DFT results

CH3CH(CH3)OH(a) → CH3C(CH3)OH(a) + H(a) on the Ru(0001) facet / rev-vdW-DF2 (remark: this method missed its lab check) / activation barrier from the adsorbed reactant: 0.81 eV / energy of the transition state relative to the gas-phase reactant: -0.10 eV
oxygen vacancy near the a-HfO2/a-InGaZn4O7 interface, 0.9 Å into the amorphous InGaZn4O7 from interface 2, total charge +2, reaction: H in the O vacancy + H on a nearby anion → the vacancy + H2 / DFT-HSE06 (remark: one path at one site in one model; the H2 is bound to the site; an end point may not be fully relaxed; the end is hardly a minimum; more than one step, with one saddle converged; not checked against measurements) / reverse barrier: 0.02 eV
(-111)-oriented monoclinic HfO2 after surface hydroxylation (2.3 × 10¹⁴ terminal and 2.3 × 10¹⁴ bridging OH groups/cm²), surface Hf atom (bonded to 6 O, and to F of the adsorbate; 1.7 Å below the adsorbate-free surface's top heavy atom; Hf-O 2.12 to 2.26 Å, Hf-adsorbate F 1.97 Å; one of 2 alike) beside reacted NF3 (split into FN (on O) and 2 × F (on Hf)), adsorption density 0.76 nm⁻² / HSE06 ΔSCF on r2SCAN+rVV10 geometries (remark: its lab check passed, but had no case like this; other products may be lower; less sure for a transition metal in a compound) / core-level Hf 4f7/2 binding-energy shift (relative to the substrate's own line): 0.04 eV
single Pt adatom on uncoated TiN(100) / transition-state theory on RPBE with r2SCAN+rVV10's prefactor (remark: the same calculation in r2SCAN+rVV10 missed its lab check on barriers; the program warned about an electronic state) / rate per path of hopping in the easiest direction (25 °C): 4.1e+09 s⁻¹ / rate per path of hopping in the easiest direction (100 °C): 1.3e+10 s⁻¹ / rate per path of hopping in the easiest direction (250 °C): 4.6e+10 s⁻¹
a 4-atom Cu cluster on hydroxylated α-Al2O3(0001), with 15.3 bridging OH per nm², unreacted with the surface / r2SCAN+rVV10 (remark: this method missed its lab check; the flat form isn't level) / energy of the heaped or upright form less the flat-lying form: -1.05 eV
S substituting for Sc at the metastable form of the coincidence interface of Al3Sc(111) with N-terminated wurtzite AlN(000-1), substituting for Sc 1.2 Å from the interface plane, one solute atom per 1.16 nm², matched at 4:13 surface cells, rotated by 13.9°, AlN strained by 3.2% and 3.2% / DFT-r2SCAN (remark: not checked against measurements; an idealized interface, with no sites tried inside the AlN; the clean interface may be only metastable; the solute relaxes over 1 Å off that site) / segregation energy from a substitutional site in bulk Al3Sc (negative if bound): -2.64 eV
uncovered Ru(0001) compared with a SiOCH surrogate, methylated amorphous SiO2 carrying 2.8 Si-bound CH3 and 1.4 OH per nm², initial uptake of (2,4-dimethylpentadienyl)(ethylcyclopentadienyl)ruthenium after the inhibitor butanal (100 Pa; a layer with a one-molecule gap in each cell wherever it stays), P_prec = 10 Pa / transition-state theory on rev-vdW-DF2//r2SCAN+rVV10 (no better than guessing on published processes) (remark: this method missed its lab check on sticking probabilities; first steps on ideal surfaces, not a film's selectivity; one patch of a glass that a learned potential made; the slab may have a lower form; this approach missed its lab check on selectivity; uptake on Ru(0001) may be too high; uptake on SiOCH may be too low) / log10 of the uptake rate on Ru(0001) over that on SiOCH (250 °C): 6.8 / log10 of the uptake rate on Ru(0001) over that on SiOCH (350 °C): 5.5
CdLi2Pb (F-43m), r²SCAN geometry / DFT-r2SCAN (remark: the lattice has imaginary phonons at 295 K in one or more functionals) / mean Fermi velocity: 8.37 ×10⁵ m/s
AlIr (Pm-3m), freestanding [111]-oriented nanowire, 0.57 nm in diameter,, modeled as a periodic Al5Ir5 cell of 10 atoms / DFT-r2SCAN / mean change in bond length on relaxing from the ideal cut: -2.8 % / largest distance between nuclei across the wire: 4.6 Å
beta-Si3N4 (P63/m), interstitial H, charge -1, atom: N with 3 Si at 1.68 to 1.74 Å, 2.1 Å from the defect / r2SCAN ΔSCF (remark: such values missed their lab check) / core-level N 1s binding-energy shift (relative to the same site in the perfect crystal): -1.23 eV / core-level N 1s binding-energy shift (relative to the mean over N's sites in the perfect crystal): -1.13 eV / initial-state part of the N 1s shift (relative to the same site in the perfect crystal): -1.17 eV / final-state (screening) part of the N 1s shift (relative to the same site in the perfect crystal): -0.06 eV
trimethylsilylated α-cristobalite SiO2(101) (2.4 OSiMe3/nm², 2.4 OH/nm²), O atom (bonded to C and Al) of intact adsorbed AlMe2(OiPr), adsorption density 0.61 nm⁻² / r2SCAN ΔSCF on r2SCAN+rVV10 geometries (remark: not checked against measurements; one of several forms of this termination) / core-level O 1s binding-energy shift (relative to O bonded to C and Al in gaseous AlMe2(OiPr)): -1.71 eV / initial-state part of the O 1s shift (relative to O bonded to C and Al in gaseous AlMe2(OiPr)): -0.97 eV / final-state (screening) part of the O 1s shift (relative to O bonded to C and Al in gaseous AlMe2(OiPr)): -0.74 eV
hydrogenated a-Si containing 10 atomic percent hydrogen (represented by H12Si108), reaction Si-H + H2O → Si-OH + H2 of one molecule with one Si-H bond, at one 1.5 Å bond picked as typical, with the attacked Si bonded to 2 H and 2 Si, and the leaving H to 1 Si / rev-vdW-DF2 on r2SCAN+rVV10 geometries (remark: barely checked against measurements; a learned potential made the glass; some cells of the glass have a lower form; probably about 0.2 eV too low, to judge by coupled cluster on molecules) / transition-state energy (relative to the free gas and the empty glass): 1.32 eV
the reaction SiH3Cl* → SiH3* + Cl* on Cu(111) / r2SCAN+rVV10//rev-vdW-DF2 (remark: not checked against measurements) / reaction energy (each species adsorbed separately): -0.61 eV
electron-impact dissociative attachment of TaCl3I gas forming TaCl2I and Cl⁻ / r2SCAN-D4//ωB97X-D3(BJ) (remark: not checked against measurements; a ground state's spin is unsure) / thermochemical threshold energy at 0 K: 0.96 eV
Si2H6 fragmentation from the adsorbed state to give 2 SiH3* on Si-terminated, (210)-oriented TiSi (cell edges b < c < a) / optB88-vdW//rev-vdW-DF2 (remark: not checked against measurements; an adsorbate has partly split) / reaction energy (each species adsorbed separately): -0.04 eV
CH3C(CH)N adsorbed on the Mo(110) surface / rev-vdW-DF2 / shortest bond from adsorbate C to surface Mo: 2.17 Å / shortest bond from adsorbate N to surface Mo: 2.06 Å / C-H bond length within the adsorbate: 1.10 Å / longest C-C bond length within the adsorbate: 1.50 Å / C-N bond length within the adsorbate: 1.39 Å
isolated neutral K–W atom pair, state: lowest found, ratio: interaction energy / unscreened nuclear repulsion energy / scalar-relativistic r2SCAN (remark: not checked against measurements; lacks spin-orbit coupling, which matters here) / screening function (1 Å apart): 0.00711 / screening function (1.1 Å apart): 0.00508 / screening function (1.2 Å apart): 0.00365 / screening function (1.3 Å apart): 0.00265 / screening function (1.4 Å apart): 0.00192 / screening function (1.5 Å apart): 0.00140
polar orthorhombic ZrO2 with Ce substituting for 6.25% of the cations, (111) thin film, in-plane biaxial strain +3%, one Zr30Ce2O64 quasirandom supercell, homogeneous ferroelectric switching with the path passing through the tetragonal polymorph / DFT (LDA) (remark: the same calculation in r2SCAN+rVV10 missed its lab check; probably an upper bound; the tetragonal structure is distorted; real films switch at far lower fields) / intrinsic coercive field from the path's steepest slope (forward): 11.2 MV/cm / intrinsic coercive field from the path's steepest slope (backward): 6.9 MV/cm
the gas-phase ion-pair formation e⁻ + CoF2Cl → CoFCl⁺ + F⁻ + e⁻ / PBE0-D3(BJ)//ωB97X-D3(BJ) (remark: not checked against measurements) / thermochemical threshold energy at 0 K: 10.36 eV
Si dangling bond (Si_2O≡Si•) near the interface of the HfO2/SiO2 stack with Si(001) (model 2), 0.6 Å inside the Si from interface 4, where its bottom (001) surface meets SiO2 / DFT-r2SCAN (remark: one site in one model; one charge is only metastable; the same calculation in HSE06 failed its lab check) / transition level above valence band of Si (+1/0): -0.08 eV / transition level above valence band of Si (0/-1): 0.87 eV
GaInO4Zn (R3m), Ca-on-In substitution / DD-RSH-CAM (remark: a lower state may be missing; the host's gap may be too wide; this method missed its lab check) / transition level above valence band (0/-1): 1.62 eV / transition level below conduction band (0/-1): 2.85 eV
wurtzite AlN (P6_3mc), vanadium-on-Al substitution, charge state +2, free-carrier scattering neglected, defect concentration 1 × 10²⁰ cm⁻³, directionally averaged / HSE06 (partly with r2SCAN force constants) + T-matrix and Boltzmann transport (remark: the same calculation in r2SCAN missed its lab check on dopants that give free carriers; the defect's scattering is probably a little low) / lattice thermal conductivity at 200 K: 350 W/(m K) / lattice thermal conductivity at 400 K: 154 W/(m K) / lattice thermal conductivity at 600 K: 102 W/(m K)
single-layer SnS sheet with the SnS-type lattice, biaxial strain: +2%, polarization reversal: uniform, lattice: fixed / HSE06 on r2SCAN+rVV10 geometries (remark: not checked against measurements; not at this method's own saddle) / switching barrier: 116.91 meV per 4-atom cell
CSi (P6_3mc), C-site B at an a-type TED, 4H polytype, b = 1/3⟨11-20⟩, line direction [0001], slip plane (1-100), lowest-energy core found, defect spacing 10.1 Å along the line / DFT-r2SCAN (remark: this method missed its lab check in Si; may not be converged with the cell's size; a better reconstructed core would probably bind less) / binding energy to the dislocation (positive if they attract, Fermi level at mid-gap, charge 0 at the core and -1 in the bulk): 3.14 eV / binding energy to the dislocation (positive if they attract, charge 0): 4.10 eV / binding energy to the dislocation (positive if they attract, charge -1): 2.66 eV
gas-phase reaction NbBr5 → NbBr4 + Br / a collision-limit estimate on PBE0-D3(BJ) with Lindemann falloff (remark: not checked against measurements) / log10 of an upper bound on the rate constant in s⁻¹ (300 °C, in 100 Pa of N2): -2.6
electron-attachment-induced fragmentation of vapor-phase PHF2 into PF2⁻ and neutral H / PBE0-D3(BJ)//ωB97X-D3(BJ) (remark: not checked against measurements) / thermochemical threshold energy at 0 K: 2.36 eV
interstitial B at the coincidence interface of Al-terminated θ-CuAl2(001) with O-terminated α-quartz SiO2(0001), one impurity atom per 1.08 nm², near-coincidence match of 3:5 surface cells, in-plane rotation 15°, misfit accommodated by straining SiO2 3.5% and -0.4% / RPBE (remark: not checked against measurements; an idealized interface, with no sites tried inside the SiO2; the partner has distorted) / segregation energy from an interstitial site in bulk CuAl2 (negative if bound) (most stable site): -0.64 eV
the gas-phase reaction BBr3 + NH3 → BBr2(NH2) + HBr / ωB97M-V//PBE0-D3(BJ) (remark: not checked against measurements) / reaction enthalpy at 298 K: -69.5 kJ/mol / Gibbs energy of reaction at 298 K and 1 bar: -69 kJ/mol / Gibbs energy of reaction at 500 K and 1 bar: -70 kJ/mol / Gibbs energy of reaction at 700 K and 1 bar: -70 kJ/mol
gaseous Al(NH2), name: amidoaluminium / CCSD(T)//ωB97X-D3(BJ) (remark: not checked against measurements) / adiabatic ionization energy: 8.48 eV
[SiO(OH)3]- in aqueous media, tetrahedral geometry, singlet state / ωB97M-V/SMD//B3LYP-D4 with no outer waters / HOMO energy: -9.656 eV / LUMO energy (may be a diffuse state): 0.748 eV / continuum solvation energy: -329.1 kJ/mol / dipole moment (about the center of mass): 3.57 D
amorphous SiO2 with a monoclinic HfO2(001) overlayer, O atom (bonded to 1 Si at 1.66 Å and 2 Hf at 2.16 to 2.35 Å; 3.1 Å from the defect's centre; 0.4 Å into the monoclinic HfO2 from the interface) at an O vacancy (charge +2; 1.8 Å into the monoclinic HfO2 from the interface) in a stack / PBEsol ΔSCF on HSE06 geometries (remark: atoms' shifts narrowly missed their lab check; one small model of the interface; atoms move off their sites) / core-level O 1s binding-energy shift (relative to the same atom without the defect): 0.47 eV / initial-state part of the O 1s shift (relative to the same atom without the defect): 0.49 eV / final-state (screening) part of the O 1s shift (relative to the same atom without the defect): -0.02 eV
Si(100)-(2×1), with one NH2 and one H on each dimer, and every NH2 on the same side of the row, Si atom (in C3H9Si; bonded to 3 C, and to N of the surface) of the adsorbed product of the step N-H* + SiMe3(NMe2) → N-SiMe3* + HNMe2, coverage 0.85 per nm² / PBEsol ΔSCF on r2SCAN+rVV10 geometries (remark: its lab check passed, but had no case like this; the product may have lower forms) / core-level Si 2p3/2 binding energy (from the vacuum level of the adsorbate-free surface, calibrated to one measured line): 104.74 eV / core-level Si 2p3/2 binding-energy shift (relative to the substrate's own line): 1.36 eV